rock-salt ScAs (space group Fm-3m); SevenNet-l3i5 (machine-learned potential) (remark: without LO-TO splitting); maximum zone-center phonon frequency (no LO-TO splitting): 229 cm^-1
CuCdAlO3 (space group P3m1), at 8 GPa; DFT (PBEsol); cell volume per atom: 10.0 A^3/atom
Ti$_2$HfO$_5$ (space group Cm), (001) plane strained biaxially by +1.2%; DFT (PBE) (remark: doubtful: it includes the strain energy of another functional's geometry); strain energy per atom: -3.380 meV per atom
ZrTi$_3$MoN$_5$ (space group R3m), (0001) plane strained biaxially by -2.4%; RPBE; DOS near E$_F$ (about ±0.2 eV): 0.365 states/eV per atom
bromellite (beryllium monoxide), sheared by +2.25% between the [0001] and [11$\bar{2}$0] axes; DFT (PBEsol); mean distance to the closest neighbouring atom: 1.640 angstrom; d$_{min}$(Be–first shell): 1.640 angstrom; longest Be bond length in the first coordination shell: 1.654 angstrom
Mn$_3$NiAs$_2$O$_9$ (space group C2); PBE+U; unit-cell edge length a: 10.64 angstrom; lattice parameter b: 8.479 angstrom; unit-cell edge length c: 10.17 angstrom; β angle of the conventional unit cell: 120.7 deg
ordered Hf$_{0.5}$Zr$_{0.5}$O$_2$ (space group Pc), (001) plane strained biaxially by -4.5%; PET-MAD-S 1.6 (machine-learned potential); strain energy per atom: 72.43 meV per atom; mean in-plane stress σ$_∥$ (positive = tensile): -24.24 GPa
ordered CoNi$_3$Si$_{1.5}$Ge$_{0.5}$ (space group P3m1); PET-OMat-S (machine-learned potential); E$_{form}$: -0.40 eV per atom
ordered Ga$_{0.75}$Al$_{0.25}$P (space group Cm), (010) plane strained biaxially by +1%; DFT (r2SCAN); longest Ga bond length in the first coordination shell: 2.381 angstrom; strain perpendicular to the (010) plane: -0.503 %
6H-CsFeF$_3$; PBE+U; unit-cell edge length a: 6.304 angstrom; unit-cell edge length c: 14.82 angstrom; vs experiment: a = 6.158, c = 14.885 Å (hexagonal, 298 K, X-ray powder diffraction)
ordered TiCoGe$_{0.5}$Si$_{0.5}$ (space group P$\bar{6}$), ε_[0001] = +3%, uniaxial; PET-OMat-S (machine-learned potential); strain energy per atom: 5.942 meV per atom; uniaxial stress (+ tensile, − compressive): 4.847 GPa
LiTiV2O6 (space group Cm); DFT (PBEsol); unit-cell edge length a: 12.38 angstrom; lattice parameter b: 2.934 angstrom; unit-cell edge length c: 5.853 angstrom; density ρ: 4.069 g/cc; mean distance to the closest neighbouring atom: 1.930 angstrom; β angle of the conventional unit cell: 103.9 deg
Fe2PtNi (space group Pmmm); DFT (PBEsol); cell volume per atom: 12.1 A^3/atom
SnSSe (space group Cc), ε_[010] = -1.6%, uniaxial; DFT (r2SCAN) (remark: doubtful); hole effective mass (harmonic mean over directions): 0.601 m_0
ordered Hg$_{0.5}$Zn$_{0.5}$S (space group Cm); DFT (r2SCAN); unit-cell edge length a: 14.78 angstrom; lattice parameter b: 3.966 angstrom; unit-cell edge length c: 9.621 angstrom; density ρ: 6.051 g/cc; mean distance to the closest neighbouring atom: 2.411 angstrom; β angle of the conventional unit cell: 105.5 deg
B3NP2 (space group Imm2), +3% biaxial strain in the (100) plane; GLLB-SC; theoretical lowest direct bandgap: 1.161 eV